First-principles data

IrCuB(110) slab (Fdd2) by DFT-r2SCAN => surface formation energy 1.82 J/m^2
Fe₇Pt (Im-3m) by DFT-r2SCAN => magnetic moment 2.47 Bohr magnetons per atom